optPBE-vdW run on CeIrGe3 (I4mm), Si substituting for Ge (4-fold site), 1 in 15 finished: cell spin magnetic moment = 3.363 μB, largest single-site spin moment (m_max) = 0.663 μB
DFT-HSE06 run on Mn2GaGe (manganese gallium germanide) (No. 107), (110) slab, d_slab = 7.7 Å finished: N(E) within ~0.2 eV of E_F = 0.383 states/eV per atom, spin polarisation in the vicinity of the Fermi level = -36.93 %, largest single-site spin moment (m_max) = 4.183 μB
HSE03 run on Ba3Au2Ge4 (barium gold germanide), (001)-oriented film, thickness t ≈ 9 Å (ordered-cell indices), Ca substitution at the outermost Ba sites finished: work function φ = 3.87 eV
DFT-HSE06 run on InAlS2 (indium aluminum sulfide) (No. 46), point defect Ge_Al, 1-in-8 replacement finished: calculated ε(lowest unoccupied) − ε(highest occupied) = 0.572 eV, cell spin magnetic moment = 1 μB, largest single-site spin moment (m_max) = 0.174 μB
DFT-r2SCAN run on Sc2Hf3N4 (scandium hafnium nitride) (No. 164), (10-10) slab, d_slab = 5.5 Å finished: surface formation energy = 2.80 J/m2
DFT-HSE06 run on intermetallic Sr2Pd2Zn3(010) surface (No. 12), d_slab = 10.3 Å finished: work function φ = 3.01 eV
GAM run on Ni3Sn2Sb2 (nickel tin antimonide) (No. 8), (010) slab, d_slab = 8.1 Å finished: N(E) within ~0.2 eV of E_F = 0.555 states/eV per atom
DFT-PBEsol run on B3 Sn1 Ta4 (No. 194), neutral point defect V_Ta (3-fold site), 48-atom host supercell, chemical potentials taken from the elemental phases finished: E_f = 3.75 eV